DFT results

r²SCAN+rVV10 gives a surface Ru atom (bonded to H and 9 Ru; level with the adsorbate-free surface's top heavy atom; one of 3 alike) beside the adsorbed product of the step H2O → OH* + H* (H2O dissociates at a bond to H) on adsorbate-free Ru (0001) facet (surface concentration Γ = 0.99 nm⁻²) (remark: the product may have lower forms) a r(Ru-H) of 1.91 angstrom, a Ru-Ru bond length (min) of 2.59 angstrom and a length of the longest ruthenium–ruthenium bond of 2.73 angstrom.
r²SCAN+rVV10 predicts that a surface Ru atom (bonded to H, 6 Al and 4 Ru; 0.1 Å above the adsorbate-free surface's top heavy atom; one of 2 alike) beside reacted SiH3(NiPr2) (split into C6H15NSi (on Al and Ru) and 2 × H (on Ru)) on bare RuAl(110) (coverage 1.00 per nm²) (remark: other products may be lower) has a r(Ru-H) of 1.97 angstrom, a minimum Ru–Al bond length of 2.52 angstrom, a maximum Ru–Al bond length of 2.61 angstrom, a Ru-Ru bond length (min) of 2.99 angstrom and a length of the longest ruthenium–ruthenium bond of 3.04 angstrom.